DFT results

With r2SCAN+rVV10, we obtain for P212121 BaSiO3(001) on P4/nmm PbClF(001) an ideal work of separation of 0.369 J/m2 and a shortest film–substrate distance of 2.23 Å. With r2SCAN+rVV10, we obtain for rhombohedral LaCuO₂(01-12) on tetragonal NaMgAs(001) an ideal work of separation of 0.472 J/m2, a shortest film–substrate distance of 2.28 Å and an interfacial dipole energy of 0.374 eV. Calculations on rhombohedral Bi₄Se₃(0001) on rhombohedral CaCO₃(0001) with r2SCAN+rVV10 (remark: this method failed a lab check: work of separation) yield an ideal work of separation of 0.230 J/m2. With r2SCAN+rVV10, we obtain for cubic Si(110) on tetragonal Si₃Ge(112) [diamond structure (110)] an ideal work of separation of 3.55 J/m2, a shortest film–substrate distance of 2.35 Å and an interfacial dipole energy of 0.0610 eV. With r2SCAN+rVV10, we obtain for monoclinic HfSe₃(001) on tetragonal InGaP₂(001) [zincblende (100)] an ideal work of separation of 0.273 J/m2, a shortest film–substrate distance of 3.14 Å and an interfacial dipole energy of -0.397 eV. Calculations on rock-salt MgO(100) on cubic PbTe(100) with r2SCAN+rVV10 yield an ideal work of separation of 0.406 J/m2, a shortest film–substrate distance of 3.27 Å and an interfacial dipole energy of -0.431 eV. Calculations on GaSe(0001) (P6₃/mmc) on cubic AlP(111)A with r2SCAN+rVV10 yield an ideal work of separation of 0.442 J/m2, a shortest film–substrate distance of 2.78 Å and an interfacial dipole energy of -0.638 eV. Calculations on Au(111) on Hf-ended SrHfO3(010) (orthorhombic perovskite structure) with r2SCAN+rVV10 (remark: this method failed a lab check: a work of adhesion's change between two substrates) yield an ideal work of separation of 0.980 J/m2, a work of adhesion (lesser of the work of separation and twice the metal surface energy) of 0.975 J/m2 and a contact angle (CA) of 102 deg. With r2SCAN+rVV10, we obtain for L12 VRh₃(110) on half-Heusler YPtSb(110) (remark: this method failed a lab check: work of separation) an ideal work of separation of 3.15 J/m2. Calculations on Cmcm NbB(001) on Fm-3m Au(111) with r2SCAN+rVV10 yield an ideal work of separation of 2.90 J/m2, a shortest film–substrate distance of 2.20 Å and a CPD of -1.69 eV. With r2SCAN+rVV10, we obtain for P-6m2 WC(10-10) on P63/mmc Be(0001) an ideal work of separation of 4.29 J/m2, a shortest film–substrate distance of 1.73 Å and a CPD of 0.0744 eV. With r2SCAN+rVV10, we obtain for Fdd2 Y3Ge5(001) on Fm-3m Cu(100), fit 3 an ideal work of separation of 2.34 J/m2, a shortest film–substrate distance of 2.28 Å and a CPD of -0.244 eV. With r2SCAN+rVV10, we obtain for hexagonal Hf₃Al₃C₅(0001) on trigonal AgScSe₂(10-10) (remark: this method failed a lab check: work of separation) an ideal work of separation of 1.78 J/m2. Calculations on hexagonal Ti₂GaC(0001) on bcc Cr(111) with r2SCAN+rVV10 yield an ideal work of separation of 4.30 J/m2, a shortest film–substrate distance of 2.49 Å and a CPD of 0.852 eV. Calculations on tetragonal Cu₂HgGeS₄(001) on trigonal SrSb₂O₆(10-12) with r2SCAN+rVV10 yield an ideal work of separation of 0.713 J/m2, a shortest film–substrate distance of 1.93 Å and an interfacial dipole energy of -0.338 eV. Calculations on γ′-Cu₃Al(100) on fluorite CaF₂(111) with r2SCAN+rVV10 (remark: this method failed a lab check: work of separation) yield an ideal work of separation of 0.504 J/m2. With r2SCAN+rVV10, we obtain for orthorhombic AlGaN₂(010) [wurtzite (10-10)] on hexagonal GaN(10-10) an ideal work of separation of 4.11 J/m2, a shortest film–substrate distance of 1.94 Å and an interfacial dipole energy of -0.120 eV. With r2SCAN+rVV10, we obtain for tetragonal AlGaAs₂(100) [zincblende (110)] on orthorhombic Na₃AgO₂(110), fit 2 an ideal work of separation of 1.61 J/m2, a shortest film–substrate distance of 1.70 Å and an interfacial dipole energy of 2.63 eV. Calculations on orthorhombic V₂B₃(010) on cubic TiN(100) with r2SCAN+rVV10 yield an ideal work of separation of 5.91 J/m2, a shortest film–substrate distance of 1.97 Å and a CPD of 1.33 eV. With r2SCAN+rVV10, we obtain for cubic SrO(100) on trigonal La₂O₃(01-11) an ideal work of separation of 0.883 J/m2, a shortest film–substrate distance of 2.37 Å and an interfacial dipole energy of -0.701 eV. With r2SCAN+rVV10, we obtain for fluorite CaF₂(110) on rock-salt LiI(100) an ideal work of separation of 0.553 J/m2, a shortest film–substrate distance of 1.83 Å and an interfacial dipole energy of -1.66 eV. Calculations on rock-salt LiI(100) on hexagonal Li₃P(0001), fit 3 with r2SCAN+rVV10 yield an ideal work of separation of 0.306 J/m2, a shortest film–substrate distance of 2.42 Å and an interfacial dipole energy of 0.161 eV. Calculations on Fm-3m TiN(100) on Fm-3m Li2Te(110) with r2SCAN+rVV10 (remark: this method failed a lab check: work of separation) yield an ideal work of separation of 0.445 J/m2. With r2SCAN+rVV10, we obtain for Ni(001) on TaN-ended TaN(0001) (ε-TaN structure) an ideal work of separation of 3.11 J/m2, a work of adhesion (lesser of the work of separation and twice the metal surface energy) of 3.11 J/m2, a contact angle (CA) of 86.1 deg and a vertical distance across the interface of 1.87 Å. With r2SCAN+rVV10, we obtain for orthorhombic V₃B₄(110) on fcc Al(110) an ideal work of separation of 3.03 J/m2, a shortest film–substrate distance of 2.13 Å and a CPD of 0.680 eV. With r2SCAN+rVV10, we obtain for I4/mmm In(101) on I4/mcm Ta5Si3(101), fit 2 an ideal work of separation of 2.56 J/m2, a shortest film–substrate distance of 2.86 Å and a CPD of 0.0688 eV. Calculations on cubic MgS(100) on L-Mg₂NF(001) with r2SCAN+rVV10 yield an ideal work of separation of 0.563 J/m2, a shortest film–substrate distance of 2.24 Å and an interfacial dipole energy of 0.908 eV. Calculations on bcc Li(110) on tetragonal MoSi₂(001) with r2SCAN+rVV10 yield an ideal work of separation of 2.20 J/m2, a shortest film–substrate distance of 2.45 Å and a CPD of -1.32 eV. Calculations on I41/amd Zr9S2(001) on Cmcm NbB(010) with r2SCAN+rVV10 yield an ideal work of separation of 4.39 J/m2, a shortest film–substrate distance of 2.63 Å and a CPD of -0.430 eV. Calculations on Fm-3m Fe3Al(110) on Im-3m W(110) with r2SCAN+rVV10 yield an ideal work of separation of 5.17 J/m2, a shortest film–substrate distance of 2.59 Å and a CPD of -0.265 eV. Calculations on hexagonal MoTe₂(0001) on cubic Rb₂S(111) with r2SCAN+rVV10 yield an ideal work of separation of 0.221 J/m2, a shortest film–substrate distance of 3.59 Å and an interfacial dipole energy of 1.30 eV. Calculations on P-3m1 Sc2C(01-11) on P63mc CdS(10-10) with r2SCAN+rVV10 (remark: this method failed a lab check: work of separation) yield an ideal work of separation of 1.64 J/m2.